DFT results

1. the bcc W(110) / 7 atomic planes of N-terminated rock-salt TiN(111) / bcc W(110) junction, listed from the bottom up, matched at 10:9:10 surface cells, strained by up to 1.3%, close-packed rows parallel: PBEsol (remark: the same calculation in r2SCAN missed its lab check; an idealized interface) work of adhesion (between the TiN and the upper W) 5.42 J/m²
2. the bcc Mo(110) / FeB-type TiSi(010) junction, listed from the bottom up, matched at 14:3 surface cells, strained by up to 1.6%, each crystal's close-packed rows turned from the last one's by 1°: PBEsol (remark: the same calculation in r2SCAN missed its lab check; an idealized interface; a lower structure may exist) work of adhesion (between the lower Mo and the upper TiSi) 4.03 J/m²
3. the fcc Cu(111) / CsCl-type RuSi(110) junction, listed from the bottom up, matched at 20:9 surface cells, strained by up to 1.1%, each crystal's close-packed rows turned from the last one's by 14°: r²SCAN (remark: this method missed its lab check; an idealized interface) work of adhesion (between the lower Cu and the upper RuSi) 2.56 J/m²
4. the fcc Cu(111) / FeB-type HfSi(010) junction, listed from the bottom up, matched at 12:2 surface cells, strained by up to 2.3%, each crystal's close-packed rows turned from the last one's by 1°: r²SCAN (remark: this method missed its lab check; an idealized interface) work of adhesion (between the lower Cu and the upper HfSi) 2.63 J/m²
5. fcc Rh(111) / Pd3Si-terminated Fe2P-type Pd2Si(0001) junction, listed from the bottom up, matched at 16:3 surface cells, strained by up to 2.1%, each crystal's close-packed rows turned from the last one's by 21°: r²SCAN (remark: this method missed its lab check; an idealized interface; it has moments that may be an artifact; a lower structure may exist) work of adhesion (between the lower Rh and the upper Pd2Si) 3.11 J/m²
6. coincidence interface of Mo(110) with Si-terminated 3C-SiC(111), matched at 6:5 surface cells, rotated by 19.5°, SiC strained by 2.3% and 0.2%: r2SCAN+rVV10 (remark: the same calculation in r2SCAN missed its lab check; an idealized interface; its electronic or magnetic state is unsure) work of adhesion 4.25 J/m², work of separation (each face keeping its interfacial atoms) 4.71 J/m²
7. 3-atomic-layer Ta-terminated rock-salt TaN(111) interlayer between two C11b-type MoSi₂(110) slabs, listed from the bottom up, matched at 3:7:3 surface cells, strained by up to 3.3%, each crystal's close-packed rows turned from the last one's by 19° then 19°: PBEsol (remark: the same calculation in r2SCAN missed its lab check; an idealized interface) work of adhesion (between the TaN and the upper MoSi2) 5.05 J/m²
8. coincidence interface of Al3Sc(111) with Ti(0001), matched at 1:4 surface cells, rotated by 0°, Ti strained by -1.6% and -1.6%: PBEsol (remark: the same calculation in r2SCAN missed its lab check; an idealized interface; its electronic or magnetic state is unsure) work of adhesion 3.60 J/m²
9. CsCl-type RhAl(110) / 4 atomic planes of bcc Ta(110) / CsCl-type RhAl(110) junction, listed from the bottom up, matched at 4:6:4 surface cells, strained by up to 2.7%, each crystal's close-packed rows turned from the last one's by 16° then 16°: r²SCAN (remark: this method missed its lab check; an idealized interface) work of adhesion (between the Ta and the upper RhAl) 4.08 J/m²
10. hcp Ru(0001) / L10 TiAl(101) junction, listed from the bottom up, matched at 4:2 surface cells, strained by up to 2.7%, close-packed rows parallel: PBEsol (remark: the same calculation in r2SCAN missed its lab check; an idealized interface) work of adhesion (between the lower Ru and the upper TiAl) 5.34 J/m²
11. hcp Ru(0001) / P63/mmc Al3Ir(11-20) junction, listed from the bottom up, matched at 17:2 surface cells, strained by up to 2.5%, each crystal's close-packed rows turned from the last one's by 9°: RPBE (remark: the same calculation in r2SCAN missed its lab check; an idealized interface) work of adhesion (between the lower Ru and the upper Al3Ir) 3.44 J/m²
12. the bcc Mo(110) / 4 atomic planes of hcp Ti(0001) / bcc Mo(110) junction, listed from the bottom up, matched at 15:14:15 surface cells, strained by up to 0.9%, close-packed rows parallel: RPBE (remark: the same calculation in r2SCAN missed its lab check; an idealized interface) work of adhesion (between the Ti and the upper Mo) 4.25 J/m²
13. bcc Mo(110) / Mo-terminated W5Si3-type Mo5Si3(110) junction, listed from the bottom up, matched at 18:4 surface cells, strained by up to 1.8%, each crystal's close-packed rows turned from the last one's by 7°: PBEsol (remark: the same calculation in r2SCAN missed its lab check; an idealized interface) work of adhesion (between the lower Mo and the upper Mo5Si3) 4.74 J/m²
14. the bcc Mo(110) / AlNi-terminated Cmmm Ni5Al3(001) junction, listed from the bottom up, matched at 14:4 surface cells, strained by up to 2.4%, close-packed rows parallel: r²SCAN (remark: this method missed its lab check; an idealized interface; it has moments that may be an artifact) work of adhesion (between the lower Mo and the upper Ni5Al3) 4.23 J/m²
15. the bcc Mo(110) / Lu-terminated CrB-type LuSi(010) junction, listed from the bottom up, matched at 9:4 surface cells, strained by up to 1.5%, each crystal's close-packed rows turned from the last one's by 19°: r²SCAN (remark: this method missed its lab check; an idealized interface) work of adhesion (between the lower Mo and the upper LuSi) 2.54 J/m²
16. bcc Mo(001) / Ni-terminated CsCl-type NiAl(001) junction, listed from the bottom up, matched at 4:5 surface cells, strained by up to 0.8%, each crystal's close-packed rows turned from the last one's by 27°: r²SCAN (remark: this method missed its lab check; an idealized interface; it has moments that may be an artifact) work of adhesion (between the lower Mo and the upper NiAl) 4.08 J/m²
17. the fcc Rh(111) / 4 atomic planes of fcc Ir(111) / fcc Rh(111) junction, listed from the bottom up, strained by up to 0.8%, close-packed rows parallel, the two leads aligned: RPBE (remark: the same calculation in r2SCAN missed its lab check; an idealized interface; a lower structure may exist) work of adhesion (between the Ir and the upper Rh) 3.95 J/m²
18. the fcc Rh(111) / CsCl-type RuSi(110) junction, listed from the bottom up, matched at 15:8 surface cells, strained by up to 1.1%, close-packed rows parallel: r²SCAN (remark: this method missed its lab check; an idealized interface; it has moments that may be an artifact) work of adhesion (between the lower Rh and the upper RuSi) 3.88 J/m²
19. the hcp Ru(0001) / ThSi2-type LaSi2(100) junction, listed from the bottom up, matched at 30:3 surface cells, strained by up to 1.5%, each crystal's close-packed rows turned from the last one's by 26°: r²SCAN (remark: this method missed its lab check; an idealized interface) work of adhesion (between the lower Ru and the upper LaSi2) 2.94 J/m²
20. the Ti-terminated rock-salt TiN(111) / fcc Ir(111) junction, listed from the bottom up, matched at 13:16 surface cells, strained by up to 0.4%, each crystal's close-packed rows turned from the last one's by 14°: RPBE (remark: the same calculation in r2SCAN missed its lab check; an idealized interface) work of adhesion (between the lower TiN and the upper Ir) 5.04 J/m²
21. Ir(111) (A1)/Ru₂Al₃(110) (Os₂Al₃ prototype) heterojunction, listed from the bottom up, matched at 15:3 surface cells, strained by up to 2.1%, each crystal's close-packed rows turned from the last one's by 25°: r²SCAN (remark: this method missed its lab check; an idealized interface) work of adhesion (between the lower Ir and the upper Ru2Al3) 4.09 J/m²
22. Ti-terminated C49 TiSi2(010) / 4 atomic planes of hcp Ru(0001) / Ti-terminated C49 TiSi2(010) junction, listed from the bottom up, matched at 6:12:6 surface cells, strained by up to 2.4%, each crystal's close-packed rows turned from the last one's by 13° then 13°: RPBE (remark: the same calculation in r2SCAN missed its lab check; an idealized interface) work of adhesion (between the Ru and the upper TiSi2) 3.36 J/m²
23. Mo(110)–Ir(111) contact (bcc Mo, fcc Ir), the lowest in energy of 3 small samples, listed from the bottom up, matched at 14:15 surface cells, strained by up to 1.1%, each crystal's close-packed rows turned from the last one's by 11°, with about 25% of the atoms exchanged at random between the two interfacial planes: r²SCAN (remark: this method missed its lab check; the mixing is imposed, and needn't be stable) work of adhesion (between the lower Mo and the upper Ir, including the energy of unmixing) 5.59 J/m²
24. L12 Al3Sc(111) / 11 atomic planes of Ta-terminated rock-salt TaN(111) / L12 Al3Sc(111) junction, listed from the bottom up, matched at 4:13:4 surface cells, strained by up to 2.1%, each crystal's close-packed rows turned from the last one's by 14° then 14°, the two leads twinned: r²SCAN (remark: this method missed its lab check; an idealized interface) work of adhesion (between the TaN and the upper Al3Sc) 3.61 J/m²